Computed values

Task: estimate the ωB97M-V//ωB97X-D3(BJ) result for the gas-phase dissociation Au(PMe3)⁺ → Au⁺ + PMe3 (remark: not checked against measurements; unsure, as CCSD(T) disagrees).
Answer: dissociation energy at 0 K 4.61 eV

Task: estimate the PBEsol result for the band of the twist of SiH2 bonded to two O (one mode per cell) at the reacting site after the step O-SiH3* + H2O → O-SiH2(OH)* + H2 (earlier: SiH3(NiPr2) binds at O-H and loses NiPr2 as HNiPr2) on Q³ α-cristobalite SiO₂(101) surface (4.9 SiOH nm⁻²) (1.6 nm² cell) (remark: such values missed their lab check in r2SCAN+rVV10; the product may have lower forms).
Answer: harmonic vibrational frequency 740 cm^-1

Task: estimate the r2SCAN+rVV10 result for the reaction H* + H* → H2(g) (recombinative desorption) at neighbouring atoms of two dimers in one row (Ge-H and Ge-H) on otherwise clean Ge(001)-2×1 having one P atom as dimer partner of the first atom (2.56 nm² cell).
Answer: ZPE correction to the barrier -0.10 eV and ZPE correction to the reaction energy, with separated products as the final state -0.14 eV

Q: What does scalar-relativistic r2SCAN give for an isolated neutral Y–Pb atom pair (lowest electronic state found)?
A: The E_HOMO at R = 0.8 Å is -3.95 eV, the E_HOMO at R = 0.9 Å is -3.84 eV, the E_HOMO at R = 1 Å is -3.94 eV, the E_HOMO at R = 1.1 Å is -3.99 eV, the E_HOMO at R = 1.2 Å is -3.90 eV and the E_HOMO at R = 1.3 Å is -3.66 eV.

Task: estimate the LDA result for polar orthorhombic (Pca21) Hf0.75Zr0.25O2 with uncompensated vacancies on 1.56% of the O sites (stress-free, one quasi-random Hf24Zr8O63 cell) (remark: not checked against measurements).
Answer: Hill bulk modulus, BH 230 GPa and shear modulus (Voigt–Reuss–Hill average) 116 GPa

Task: estimate the optB88-vdW//rev-vdW-DF2 result for the reaction HBr* + O* → OH* + Br* on W(110) (remark: the same calculation in rev-vdW-DF2 missed its lab check; no saddle, as the path falls straight to the products; the top lies below the separated reactants or products).
Answer: energy of the highest point on the proposed path relative to the reactants adsorbed separately -0.10 eV

Task: estimate the ωB97M-V//ωB97X-D3(BJ) result for gaseous InMe(OH2) (name: aqua(methyl)indium) (remark: not checked against measurements).
Answer: VIE 7.12 eV, AIE 6.80 eV, electron affinity (adiabatic, anion in loosely held pieces) 0.20 eV and VDE (fragmented anion, loosely held together) 0.43 eV

Task: estimate the r2SCAN+rVV10 result for one He atom in amorphous Si2N2O (at one cell's bottleneck, in a ring of 5 Si, 3 N and 2 O atoms, centred 1.58 Å from the nearest atom of the undisturbed glass, closest contact He to O 1.99 Å, at the transition state) (remark: a learned potential made the glass).
Answer: q_Bader(He) -0.05 e, displacement of the most displaced atom of the amorphous host 0.42 Å and glass deformation energy E_def 0.37 eV